Calculated properties

Task: estimate the r²SCAN+SOC result for VFe14Al (space group Cmmm, orthorhombic).
Answer: orbital moments (spins along c, Al) -0.002 μB and orbital moments (spins along a, Al) -0.003 μB

Q: What does r²SCAN+SOC give for Mg2CoO4 (space group Fd-3m, cubic)?
A: The orbital moments (spins along [110], Co) is 0.042 μB and the orbital moments (spins along c, Co) is 0.042 μB.

Task: estimate the r²SCAN+SOC result for CdMnIn2Cl6 (space group R-3).
Answer: orbital moments (spins along [0.96 1 0], Mn) 0.004 μB and orbital moments (spins along [1 −0.87 −0.54], Mn) 0.004 μB

Q: What does r²SCAN+SOC give for Mn3Al9Ge (space group P63/mmc, hexagonal)?
A: The orbital moments (spins along c, Mn) is 0.017 μB and the orbital moments (spins along a, Mn) is 0.021 μB.

Task: estimate the r²SCAN+SOC result for Ni8Ir2Ga (space group C2/m, monoclinic).
Answer: orbital moments (spins along [0.30 0 1], Ir) 0.076 μB and orbital moments (spins along [−0.85 0 1], Ir) 0.105 μB

Q: What does r²SCAN+SOC give for LaFeB (space group P4/nmm)?
A: The orbital moments (spins along c, La) is -0.007 μB and the orbital moments (spins along a, La) is -0.009 μB.

Task: estimate the r²SCAN+SOC result for LaFePdSi2 (space group I-4m2, tetragonal).
Answer: orbital moments (spins along [1 −1 0], Fe) 0.078 μB and orbital moments (spins along [110], Fe) 0.076 μB

Q: What does r²SCAN+SOC give for Sc3MnRh4 (space group R-3m, rhombohedral)?
A: The orbital moments (spins along c, Mn) is 0.013 μB and the orbital moments (spins along a, Mn) is 0.012 μB.